Compound  Space group  System  Theory  Remark  Result
adsorbed C2H4 on Si-terminated tetragonal WSi2(112)  -  -  detailed balance with unit sticking on RPBE//rev-vdW-DF2  the same calculation in rev-vdW-DF2 missed its lab check on binding energies  log10 of the desorption rate constant in s⁻¹ at 200 °C 9.5; log10 of the desorption rate constant in s⁻¹ at 300 °C 10.8; log10 of the desorption rate constant in s⁻¹ at 400 °C 11.7
a-In–Ga–Zn–O with cation ratio In:Ga:Zn = 1:1:2  -  Zn atom (bonded to 4 O at 1.93 to 2.11 Å) (the higher in coupling of 2 such), quenched structure 2, no defects  LAK on r²SCAN geometries  such values missed their lab check; a learned potential made the glass; the sign means little, as η is near 1  ⁶⁷Zn quadrupole coupling constant (C_Q) 20.1 MHz
bare NiSi(010), in the setting Pnma, whose b is the shortest axis  -  surface Ni atom (bonded to 4 Si, and to Cl of the adsorbate; 0.2 Å above the adsorbate-free surface's top heavy atom) beside intact adsorbed SnCl4, coverage 0.89 per nm²  r²SCAN ΔSCF on r²SCAN+rVV10 geometries  its lab check passed, but had no case like this; the thin slab distorts; the surface is metastable, as it has a lower form; partly dissociated, with a bond stretched by over 18%; its calibration, in a metal, may not carry over; at best metastable, as a reacted form is lower  Ni 2p3/2 binding energy (referenced to the Fermi level, calibrated to one measured line) 852.92 eV
amorphous Al2O3 with 7.2 OH per 100 Å² of surface  -  reaction OH* + BuNH2 → C4H10N* + H2O (BuNH2 = butylamine), simulation cell cross-section 1.11 nm²  optB88-vdW//r²SCAN+rVV10  not checked against measurements; one patch of a glass that a learned potential made; the slab has a lower form  energy change of reaction from isolated reactants to adsorbed products -0.42 eV; reaction energy from the separated reactants to the separated products 0.35 eV; overall energy change from isolated reactants to isolated products (with annealing of the surface) 0.19 eV; E_des of the gaseous product 0.77 eV
amorphous Ta2O5 with 4.7 OH per 100 Å² of surface  -  reaction Ru(tmm)(CO)3 → Ru(tmm)(CO)2* + CO (Ru(tmm)(CO)3 = tricarbonyl(trimethylenemethane)ruthenium) at a full inhibitor layer of butanethiol (bound by BuSH + OH* → C4H9S* + H2O; 3.1 per nm²), less one molecule per cell,, 1.27 nm² supercell, gas pressure 10 Pa  transition-state theory on HSE06-D3(BJ)//r²SCAN+rVV10  not checked against measurements; an unconfirmed saddle; one patch of a glass that a learned potential made; the slab has a lower form; with estimated vibrations  log10 k_fwd (k_fwd in s⁻¹, adsorbed reactant) at 250 °C -9.1
H2O* on Si-terminated NiSi2(111)  -  -  rev-vdW-DF2  -  ZPE change on adsorption 0.07 eV; net charge of the adsorbed species by Bader analysis -0.02 e; ΔWF on adsorption, 1.15 nm² per adsorbate -0.45 eV; highest harmonic vibrational frequency of the adsorbate 3535 cm-1
pristine Ru(0001)  -  reaction Hf(NMe2)4 → C8H23HfN4* + H* (by C-H scission; Hf(NMe2)4 = tetrakis(dimethylamido)hafnium) at a full inhibitor layer of chlorotrimethylsilane (bound by SiMe3Cl → SiC3H8Cl* + ½ H2; 1.9 per nm²), simulation cell cross-section 1.57 nm²  optB88-vdW//r²SCAN+rVV10  not checked against measurements; an unconfirmed saddle; other bonds change too; the inhibitors move aside, over an unknown barrier  TS energy relative to separated reactants -1.47 eV; shift of the transition-state energy by the inhibitor, inhibited less uninhibited surface, each at its best site 1.26 eV
4H-SiC  -  V_C-B_C associate, in the most stable geometry along its diffusion pathway  DFT (PBEsol)  a rival form or path lies close; not checked against measurements  relaxation volume for q = -1, EF at the VBM 2.0 Å^3; relaxation volume for q = -1, EF at the CBM 1.9 Å^3
decomposition of CH3CCHCCH2* to CH2CCHCCH2* and H* on the Sc/Si-terminated (010) surface of ScSi indexed with c < a < b  -  -  optB88-vdW//rev-vdW-DF2  the same calculation in rev-vdW-DF2 missed its lab check  forward barrier Ea,fwd, referenced to the adsorbed reactant 1.04 eV
sinoite (Si2N2O)  -  O_N defect, charge -2, spin 1/2, about C1 symmetry, nucleus: Si with 1 O at 1.64 Å and 3 N at 1.71 to 1.73 Å, 3.17 Å from the atom with the most spin  HSE06 hybrid DFT  this charge is never the stable one; the isotropic part lacks core polarization  eigenvalue of A(²⁹Si) closest to zero -44.7 MHz; intermediate-magnitude principal value of the ²⁹Si hyperfine tensor -44.8 MHz; silicon-29 hyperfine interaction along the principal axis of strongest coupling -52.4 MHz
bond scission of adsorbed MoOBr2 that gives MoBr2* and O* on molybdenum (321)  -  -  harmonic transition-state theory on RPBE//rev-vdW-DF2  further bonds break past the saddle  common logarithm of the rate constant of the back reaction in s⁻¹ per site, at 300 °C and unit coverages 5.6
vacancy-compensated Dy-doped Hf0.5Zr0.5O2 in the antipolar Pbca structure, 6.25% Dy on cation sites, 1.56% V_O on O sites  -  0 GPa, Hf15Zr15Dy2O63 quasirandom supercell, single configuration  DFT (PBEsol)  not checked against measurements  min(apc, bpc, cpc) 5.024 angstrom; middle pseudocubic lattice parameter 5.088 angstrom; length of the longest pseudocubic cell edge 5.247 angstrom
Ga2O3 in the amorphous state  -  O atom (bonded to 3 Ga; 3.93 Å from the defect) at interstitial H (charge -1; as H on metal; nearest metals Ga at 1.7 Å, Ga at 1.8 Å, Ga at 2.6 Å, Ga at 3.2 Å and Ga at 3.4 Å)  r2SCAN meta-GGA  such values missed their lab check; a learned potential made the glass; usually not the lowest form at this charge  nuclear quadrupole coupling constant C_Q of ¹⁷O 5.82 MHz; quadrupolar asymmetry parameter ηQ 0.42
the gas-phase dissociative electron attachment e⁻ + Zr(NH2)(NMe2) → Zr(NH2)⁻ + NMe2  -  -  r²SCAN-D4//ωB97X-D3(BJ)  not checked against measurements; a ground state's spin is unsure  Eth (thermochemical, 0 K) 3.20 eV
Si substituting for Ti at the (113) twin boundary in C54 TiSi2  -  one antisite atom per 0.72 nm², with a the shortest axis and c the longest  DFT (PBEsol)  not checked against measurements; the fracture surfaces are metastable  ΔW_sep per antisite atom (Rice-Wang, negative for embrittlement), antisite atom in its lowest-energy site on either fracture surface -1.66 eV
α-cristobalite SiO2(101) with 4.9 single silanols per nm²  -  band of the O-H stretch of hydrogen-bonded OH bonded to Si (2 modes per cell) at the reacting site before the step Hf-O-H* + SiCl4 → Hf-O-SiCl3* + HCl (earlier: HfCl4 binds at O-H and loses Cl as HCl, then H2O replaces the grafted group's Cl with OH, releasing HCl (three times)), 1.6 nm² cell  DFT (PBEsol)  -  ⟨d⟩ of the stretching bonds 1.004 angstrom
the reaction CH3F* → CH3* + F* on Ir(111)  -  -  harmonic transition-state theory on optB88-vdW//rev-vdW-DF2  the same calculation in rev-vdW-DF2 missed its lab check on barriers; only an estimate, as no saddle converged  log10 of the forward rate constant in s⁻¹ at 200 °C 0.9; log10 of the forward rate constant in s⁻¹ at 300 °C 2.7; log10 of the forward rate constant in s⁻¹ at 400 °C 4.0; common logarithm of the rate constant of the back reaction in s⁻¹ per site, at 300 °C and unit coverages -0.4; log10 of the reactive sticking coefficient at 300 °C -9.4
bare m-ZrO2(-111) surface  -  etch step *ZrBr + HBr(g) → *ZrBr-Br + H (on 1 O) (HBr splitting its H-Br bond; once the site has reacted with 1 HBr), 1.33 nm^2 surface supercell  RPBE//r²SCAN+rVV10  not checked against measurements  initial-state adsorption energy E_ads (negative values indicate binding) -0.18 eV
ZnEt2 adsorbed on TiN(111), with a full layer of O in the places of the next N  -  adsorbed as the whole molecule, 0.68 per square nanometre  r²SCAN+rVV10  an idealized termination  deformation energy of the substrate 0.00 eV; adsorbate preparation energy 0.01 eV; E_int between the deformed adsorbate and surface -0.55 eV; E_ads,nl (nonlocal dispersion part of the adsorption energy) -0.40 eV
monoclinic HfO2  -  Mo_i defect, charge -1, spin 1/2, about C1 symmetry, nucleus: O with 3 Hf at 2.12 to 2.14 Å and 1 Mo at 2.14 Å, 2.14 Å from the atom with the most spin  HSE06 hybrid DFT  -  ¹⁷O HFC principal value Aii (lowest in magnitude) -1.22 MHz; oxygen-17 hyperfine interaction tensor eigenvalue with the middle absolute value 2.81 MHz; ¹⁷O HFC principal value Aii (greatest in magnitude) -17.5 MHz; core contribution to the ¹⁷O Fermi contact term 2.89 MHz
neutral Br atom interacting with a neutral Nb atom in vacuum  -  lowest state identified, atoms colliding head-on, vs. initial relative kinetic energy  scalar-relativistic PBE0  not checked against measurements  minimum internuclear distance at a collision energy of 1000 eV 0.629 angstrom; minimum internuclear distance at a collision energy of 3000 eV 0.4528 angstrom
gas-phase reaction ZnEt2(thf) → ZnEt2 + THF  -  thf: tetrahydrofuran  PBE0-D3(BJ)  -  R(Zn-O_LG) in the reactant, LG = leaving group 2.436 angstrom; cumulative Wiberg-Mayer bond order of the leaving ligand to the remaining fragment 0.05; relaxed bond force constant k_relaxed for the bond that dissociates 14 N/m; q_Bader(LG), reactant (LG = leaving group) 0.02 e; bond snapping energy (electronic, unrelaxed fragments) 40 kJ mol⁻¹
O2 as a molecular interstitial in an amorphous InGaZnO4 matrix  -  located by a void, where at net charge 0 it sits as triplet molecular O2, one end forming a 2.63 Å In–O bond and the other O free of metal bonds  DD-PBE0  a learned potential made the glass; not checked against measurements, and a related check on crystals missed; one site in one model  U_eff -0.28 eV
β-Si3N4  P63/m  Zn_Si defect, q = -2, defect density 1×10²⁰ cm⁻³, without phonon-carrier scattering, orientational average  r²SCAN + T-matrix and Boltzmann transport  this method missed its lab check on dopants that give free carriers; the defect's scattering is probably a little low; may not be converged in the phonon mesh; this method makes the pure crystal's conductivity far too high  kL (T = 200 K) 113 W/mK; kL (T = 400 K) 61.8 W/mK; kL (T = 600 K) 44.9 W/mK
Rh  Fm-3m  freestanding 1.21 nm (110) film, slab of 9 atomic layers, ordered O adlayer (9.8 atoms/nm²) on the top surface, 300 K, transport along [1-10]  RPBE on rescaled r²SCAN geometries  not checked against measurements; functionals differ widely on its moments  ballistic conductance per width G/W at -0.2 eV relative to the Fermi level 21.6 G₀/nm; ballistic conductance per width G/W at -0.1 eV relative to the Fermi level 23.3 G₀/nm; ballistic conductance per width G/W at +0.1 eV relative to the Fermi level 24.1 G₀/nm; ballistic conductance per width G/W at +0.2 eV relative to the Fermi level 25.3 G₀/nm
model Cu native oxide (Cu2O(100), [μ-OH] = 5.6 nm⁻²) vs. model SiOCH (methylated a-SiO2, [Si-CH3] = 2.8 nm⁻², [OH] = 1.4 nm⁻²)  -  initial uptake of bis(ethylcyclopentadienyl)ruthenium after the inhibitor bis(dimethylamino)dimethylsilane (100 Pa; a full layer wherever it stays), precursor partial pressure 10 Pa  transition-state theory on HSE06-D3(BJ)//r²SCAN+rVV10 (no better than guessing on published processes)  r2SCAN+rVV10 missed its lab check on sticking probabilities; first steps on ideal surfaces, not a film's selectivity; one patch of a glass that a learned potential made; the limits are for a further step that takes 1 s or no time; the slab may have a lower form; this approach missed its lab check on selectivity; uptake on SiOCH may be too high; uptake on oxidised Cu is rough  lower bound on log₁₀(r_Cu,ox/r_SiOCH) for oxidized Cu at 150 °C 19.0; upper limit of log10 of the uptake rate on oxidized Cu over that on SiOCH at 150 °C 28.1
V_O near the a-SiO2/a-InGaZnO4 interface  -  6.3 Å into the amorphous InGaZnO4 from interface 2, total charge 0, reaction: the O vacancy + H2 → 2 H on its cations  HSE06 hybrid DFT  one path at one site in one model; an end point may not be fully relaxed; more than one step, with one saddle converged; the products have a lower arrangement; not checked against measurements  reverse barrier 0.85 eV
gaseous IrCl(CO)3  -  name: tricarbonylchloroiridium  CCSD(T)//ωB97X-D3(BJ)  not checked against measurements  vertical ionization potential 9.24 eV; adiabatic IP 9.11 eV; EA_v 1.21 eV; EA_ad 1.49 eV; vertical detachment energy (VDE) of the anion 1.69 eV
ScRuSi  Pnma  -  RPBE + Boltzmann transport  the same calculation in r2SCAN missed its lab check; the mean free path is too short for Boltzmann transport to be reliable  ρph along the a axis at 373 K 175 micro-ohm cm; ρb(373 K), phonon-limited 59.9 micro-ohm cm; electron-phonon resistivity at 373 K along [001] 98.0 micro-ohm cm; ρph,avg at 373 K (average over directions) 92.0 micro-ohm cm
SnS-type phase of monolayer SnS  -  structure relaxed starting from a polar configuration  DFT-LDA  not checked against measurements  VB edge position relative to E_vac on the upper side -4.612 eV; vacuum-aligned CBM (top-side vacuum reference) -3.438 eV
wurtzite Al0.67Sc0.33N(0001) film sandwiched between N-terminated VN(111) electrodes under short-circuit conditions  -  monodomain ordered-alloy ferroelectric (zigzag minority-cation chains) 8 cation layers thick, B1 VN constrained to its in-plane lattice, abrupt interfaces  r²SCAN+rVV10  not checked against measurements  minor principal strain imposed on the electrode to fit the film (positive in tension) -2.7 %; max. principal electrode strain for lattice matching to the film (tensile > 0) -2.3 %
gas-phase oxidative addition Ru(cod)(CO)2 + NH3 → RuH(NH2)(cod)(CO)2  -  cod: 1,5-cyclooctadiene  transition-state theory with Eckart tunneling on ωB97M-V//ωB97X-D3(BJ)  this method missed its lab check on rates; may be far slower at low pressure  base-10 logarithm of the limiting high-pressure rate constant k∞ in cm³ molecule⁻¹ s⁻¹ at 100 °C -24.3; base-10 logarithm of the limiting high-pressure rate constant k∞ in cm³ molecule⁻¹ s⁻¹ at 200 °C -22.2; base-10 logarithm of the limiting high-pressure rate constant k∞ in cm³ molecule⁻¹ s⁻¹ at 300 °C -20.8; base-10 logarithm of the limiting high-pressure rate constant k∞ in cm³ molecule⁻¹ s⁻¹ at 400 °C -19.7